Calculated properties

delafossite PdCoO2 (R-3m), Rh substituting for Pd, 14.3% Rh; N12; density of states within about 0.4 eV of the Fermi energy: 0.304 states/eV per atom
ordered Sr₂Si₀.₅Ge₀.₅O₄ (F222); optPBE-vdW (remark: doubtful: it includes the strain energy of another functional's geometry); alloy formation enthalpy from the Fddd parent compounds Sr₂GeO₄ and Sr₂SiO₄: 3.700 meV per atom
InY₄S₂ (P2₁/m), neutral point defect Yᵢ, 28-atom cell, from the pure elements; HSE06 (remark: doubtful: it includes the strain energy of another functional's geometry); formation enthalpy: 3.8 eV
ilmenite-type CuVO3 (R-3), Ti substituting for Cu, 1 in 8; r²SCAN; unit-cell edge length a: 4.960 angstrom; cell length c: 13.93 angstrom; average distance from the dopant site to its 6 nearest neighbors: 2.000 angstrom; per-atom volume change ΔV/V0: 0.340 %
Y5Zr3N8 (R-3m), Bi substituting for Zr, 1 in 6; HSE06; substitution energy E_sub: 6.6 eV
Bi₂AlZr₃Hf₃ (P6̄2m), neutral point defect Zr_Bi, 27-atom cell; BEEF-vdW; density of states within about 0.4 eV of the Fermi energy: 0.700 states/eV per atom
SrAu2SnSe4 (I222), (010) surface, 15.8 Å film; SOGGA (remark: doubtful: it includes the strain energy of another functional's geometry); surface energy γ: 0.4 J m⁻²
CuBa₂O₂F (R3̄m), neutral point defect V_Ba, 42-atom cell, from the pure elements; r²SCAN; formation enthalpy: 6.5 eV
Ga₂LaAg₃O₆ (C2/m); GGA-PBEsol; incompressibility: 124 GPa
AlLiP₂S₆ (C2/c), free-standing 2D crystal, 1 layer; r²SCAN; E_vac − E_CBM: 3.4 eV
TlScK₂I₆ (R3), neutral point defect Tl_I (site 1 of 2), 30-atom cell, from the pure elements; r²SCAN (remark: doubtful: it includes the strain energy of another functional's geometry); formation enthalpy: 3.3 eV
W₂CuYO₈ (P2/c), point defect Pb_Cu, 1 in 4; r²SCAN; substitution energy E_sub: 0.3 eV
Hf2RuAu6 (C2/m), (001) surface, 6.2 Å film; GGA-PBEsol; density of states within about 0.2 eV of the Fermi energy: 0.659 states/eV per atom
YSO (Cmce); HSE06; mean atomic volume: 16 Å³ per atom
Ga₆Sr (P4/mmm), point defect Si_Ga (3-fold site), 1 in 24; HSE06; density of states within about 0.4 eV of the Fermi energy: 0.243 states/eV per atom
VZr₃N (C2/m); r²SCAN; density of states within about 0.4 eV of the Fermi energy: 0.775 states/eV per atom
SnAg₂CaS₄ (I4̄2m); MACE-MPA-0+D3(BJ) (machine-learned potential) (remark: doubtful: it relaxed to a cell whose proportions differ from the given one's by over 8%); E_f: -0.8 eV atom⁻¹
BiSn₅Mg₆ (C2/m), point defect Zn_Sn (site 3 of 3), 1 in 10; PET-OMat-S (machine-learned potential); substitution energy E_sub: 0.2 eV
Ni₄PdCo (C2/m); HSEsol; calculated band gap: 0.0 eV
MoIr5 (C2/m), (010) surface, 7.7 Å film; GGA-PBEsol; density of states within about 0.2 eV of the Fermi energy: 1.092 states/eV per atom
VTiHfSe₆, neutral point defect Vac_Se (next to 1 Hf and 2 Ti) in a sheet, 27-atom cell; HSE06 (remark: doubtful: the average over energy may be far from the value at the Fermi level itself, and can even change the other way); density of states within about 0.4 eV of the Fermi energy: 0.085 states/eV per atom
AuCsF₆ (R3̄m); PET-MAD-S 1.6 (machine-learned potential); E_f: -1.7 eV atom⁻¹
InZr₆Hf (P6̄m2), point defect Ta_Zr (site 1 of 2), 8.33% Ta; r²SCAN-L; density of states within about 0.4 eV of the Fermi energy: 1.005 states/eV per atom
FeSr₄SbO₈ (Cmmm); r²SCAN (remark: not the ground state); unit-cell edge length a: 5.603 angstrom; unit-cell edge length b: 12.58 angstrom; cell length c: 5.600 angstrom